DFT results

V5Ru2Rh (I4/mmm) by r2SCAN meta-GGA -> real part of the dielectric constant at a wavelength of 633 nm 0.76, imaginary dielectric function ε_2(633 nm) 39
Sr4Mg3Ga (P4/mmm) by r2SCAN meta-GGA -> real part of the dielectric constant at a wavelength of 633 nm -5.0, imaginary dielectric function ε_2(633 nm) 12
BaAg2BiSb (P4/nmm) by r2SCAN+rVV10 -> real part of the dielectric constant at a wavelength of 633 nm 10, imaginary dielectric function ε_2(633 nm) 11
La6Ge2PSe3 (C2/m) by r2SCAN+rVV10 -> real part of the dielectric constant at a wavelength of 633 nm 5.2, imaginary dielectric function ε_2(633 nm) 6.3
YZrFe8B2 (P6/mmm) by r2SCAN meta-GGA -> real part of the dielectric constant at a wavelength of 633 nm -0.74, imaginary dielectric function ε_2(633 nm) 25
SrCa3Zn4 (P4/mmm) by r2SCAN meta-GGA -> real part of the dielectric constant at a wavelength of 633 nm -2.4, imaginary dielectric function ε_2(633 nm) 11
Ca2Pt6AsP (Pmmn) by r2SCAN meta-GGA -> real part of the dielectric constant at a wavelength of 633 nm -2.2, imaginary dielectric function ε_2(633 nm) 15
La3Rh4Ge4 (I-43m) by r2SCAN meta-GGA -> real part of the dielectric constant at a wavelength of 633 nm 2.8, imaginary dielectric function ε_2(633 nm) 17
Nb3Rh2In3 (P-62m) by r2SCAN meta-GGA -> real part of the dielectric constant at a wavelength of 633 nm -1.7, imaginary dielectric function ε_2(633 nm) 23
Sr4LaY3Te8 (R-3m) by r2SCAN+rVV10 -> real part of the dielectric constant at a wavelength of 633 nm 2.4, imaginary dielectric function ε_2(633 nm) 1.9
ScTi2Mo (P4/mmm) by r2SCAN meta-GGA -> real part of the dielectric constant at a wavelength of 633 nm 6.3, imaginary dielectric function ε_2(633 nm) 22
Ti4Ni15Sb (P4/mmm) by r2SCAN meta-GGA -> real part of the dielectric constant at a wavelength of 633 nm -3.3, imaginary dielectric function ε_2(633 nm) 43
Sc2NbCu (P4/mmm) by r2SCAN meta-GGA -> real part of the dielectric constant at a wavelength of 633 nm -3.7, imaginary dielectric function ε_2(633 nm) 21
Zr6BiSb (Pm-3) by r2SCAN meta-GGA -> real part of the dielectric constant at a wavelength of 633 nm -2.4, imaginary dielectric function ε_2(633 nm) 21
NiRhPdPt (I-4m2) by r2SCAN meta-GGA -> real part of the dielectric constant at a wavelength of 633 nm -21, imaginary dielectric function ε_2(633 nm) 30
Mg5NiAu6 (Immm) by r2SCAN meta-GGA -> real part of the dielectric constant at a wavelength of 633 nm -22, imaginary dielectric function ε_2(633 nm) 21